Task: estimate the PBE+D3(BJ) result for WMoS3Se [P3m1] (+1.2% biaxial strain in the (0001) plane).
Answer: computed lowest direct band-gap energy E_dir 1.462 eV

Task: estimate the HSE06@PBE result for ordered ZnS₀.₇₅Se₀.₂₅ [P3m1, No. 156] (-1% uniaxial strain along [0001]).
Answer: computed lowest direct band-gap energy E_dir 3.005 eV

Task: estimate the GW (G0W0@PBEsol) result for cubic perovskite KNbO₃ (+2.25% biaxial strain in the (001) plane).
Answer: computed lowest direct band-gap energy E_dir 3.129 eV

Task: estimate the PBE result for Cs₃Bi [Fm3̄m, No. 225] (at 2 GPa).
Answer: computed lowest direct band-gap energy E_dir 1.069 eV

Q: What does r2SCAN give for Ga₄GeSe₈ [C2/m, No. 12]?
A: The computed lowest direct band-gap energy E_dir is 0.503 eV.

Task: estimate the HSE06 result for Ba2SrTi3O9 [P4mm] (+1.6% biaxial strain in the (001) plane).
Answer: computed lowest direct band-gap energy E_dir 3.404 eV

Task: estimate the TPSS result for ScGa₂AlO₆ [R3, No. 146].
Answer: computed lowest direct band-gap energy E_dir 4.008 eV

Q: What does HSEsol give for PdP2 [C2/c]?
A: The computed lowest direct band-gap energy E_dir is 1.430 eV.

Q: What does rev-vdW-DF2 give for Sn₂GeSe₆ [P3̄1m, No. 162] (+1.2% biaxial strain in the (0001) plane) (remark: doubtful: the gap is so narrow that the bands may be crossed or inverted)?
A: The computed lowest direct band-gap energy E_dir is 0.236 eV.

Q: What does PBEsol give for ordered Hf₀.₂₅Ti₀.₇₅O₂ [C2/m, No. 12] (+2% biaxial strain in the (100) plane, other dimensions held)?
A: The computed lowest direct band-gap energy E_dir is 1.862 eV.

Task: estimate the PBE result for Zn₂Ga₃AlO₈ [R3̄m, No. 166] (+1.5% biaxial strain in the (0001) plane, other dimensions held).
Answer: computed lowest direct band-gap energy E_dir 2.717 eV

Measurements on unstrained KI (Fm-3m) find a band gap of 6.34 eV.
Task: estimate the GW (G0W0@LDA) result for KI [Pm3̄m, No. 221] (+1.6% biaxial strain in the (110) plane).
Answer: computed lowest direct band-gap energy E_dir 5.529 eV

Task: estimate the HSE06@PBE result for In₅AlP₄As₂ [Cm, No. 8] (+3% biaxial strain in the (001) plane).
Answer: computed lowest direct band-gap energy E_dir 0.679 eV

Q: What does GW (G0W0@PBE) give for Ba₂ZrTiO₆ [Fm3̄m, No. 225] (at 10 GPa)?
A: The computed lowest direct band-gap energy E_dir is 3.868 eV.

Task: estimate the GW (G0W0@PBE) result for Ge₂SnMgO₄ [P4mm, No. 99] (at 3 GPa).
Answer: computed lowest direct band-gap energy E_dir 2.661 eV

Task: estimate the HSE06 result for a sheet of GaTe (+3% biaxial strain in its plane).
Answer: computed lowest direct band-gap energy E_dir 2.060 eV